formula & space group & system & theory & remark & result \\
\hline
bixbyite In$_{2}$O$_{3}$ exposing an adsorbate-free (111) plane & - & Mo atom (bonded to 2 O and 2 Cl, and to O of the surface) of intact adsorbed MoO2Cl2, 0.56 nm⁻² coverage & HSE06 ΔSCF on r2SCAN+rVV10 geometries & its lab check passed, but had no case like this; its calibration, in a metal, may not carry over; at best metastable, as a reacted form is lower; less sure, as electrons probably drifted into a level that the hole pulls down; functionals disagree widely; less sure for a transition metal in a compound & E$_{B}$(Mo 3d5/2) (adsorbate-free surface E$_{vac}$ = 0, calibrated to one experimental line) 238.50 eV \\
amorphous mixed oxide of indium, gallium and zinc in the atomic proportions 2:3:1 & - & O atom (bonded to 2 Ga and 2 Zn; 2.92 Å from the defect) at interstitial H (charge -1; as H on metal; nearest metals Ga at 1.9 Å, In at 1.9 Å, Ga at 3.0 Å, Ga at 3.2 Å and Ga at 3.3 Å) & r²SCAN & such values missed their lab check; a learned potential made the glass; usually not the lowest form at this charge & ¹⁷O NMR quadrupolar coupling parameter C_Q 3.07 MHz; electric field gradient asymmetry parameter 0.34 \\
boron nitride & F$\bar{4}$3m, no. 216 & Si$_{\mathrm{i}}$ diffusion, path: the lowest for long-range travel, charge +2 & HSE & not checked against measurements & activation barrier for hopping 4.40 eV \\
near-surface O out-diffusion in Pd(111) & - & most weakly bound atom of a 10.1 atoms/nm² O adlayer (6 per cell), the rest remaining adsorbed, from its most stable site at a depth of 2.15–4.3 Å to its most stable subsurface site within 2.15 Å of the surface & RPBE + harmonic transition-state theory on rescaled rev-vdW-DF2 geometries and vibrations & not checked against measurements; the saddle leads to a state with another adatom moved & lg(k/s⁻¹) at 200 °C 8.7; lg(k/s⁻¹) at 300 °C 9.5; lg(k/s⁻¹) at 400 °C 10.0 \\